DFT results

Within r2SCAN, Rb3NaSn (R-3m) is found to have a magnetic moment of 0.00 μB per atom.

Within r2SCAN, Rb2Ni5Se5 (Immm) (remark: the magnetic order is undecided) is found to have a magnetic moment of 0.48 μB per atom.

Heusler alloy Ru2TiGe was studied in r2SCAN, where its magnetic moment equals 0.00 μB per atom.

NaCaAs (F-43m) was studied in r2SCAN+rVV10, where its magnetic moment equals 0.00 μB per atom.

NaLu5C2O4 (Cmmm) was studied in r2SCAN, where its magnetic moment equals 0.00 μB per atom.

Ac2ZrO4I2 (I4/mmm) was studied in r2SCAN+rVV10, where its magnetic moment equals 0.00 μB per atom.

Within r2SCAN, VWC (P3m1) is found to have a magnetic moment of 0.00 μB per atom.

Within PBE, Pb2AlF7 (Cc) is found to have a magnetic moment of 0.00 μB per atom.

Li2CoS2 (Fdd2) was studied in r2SCAN, where its magnetic moment equals 0.00 μB per atom.

Within r2SCAN, Mg4Ir4GaP (C2) is found to have a magnetic moment of 0.00 μB per atom.

MoSi2O5(AsO4) (P21/c) was studied in r2SCAN+U, where its magnetic moment equals 0.00 μB per atom.

Within r2SCAN+U, Li3Co2Fe2O8 (C2/m) is found to have a magnetic moment of 0.47 μB per atom.

Within r2SCAN, CsFeO2 (Ima2) is found to have a magnetic moment of 0.00 μB per atom.

Within r2SCAN, cubic perovskite barium stannate is found to have a magnetic moment of 0.00 μB per atom.

Within r2SCAN+U, VMoCl4F2 (C2/m) is found to have a magnetic moment of 0.00 μB per atom.

Within r2SCAN+rVV10, CsK2Bi (P63mc) is found to have a magnetic moment of 0.00 μB per atom.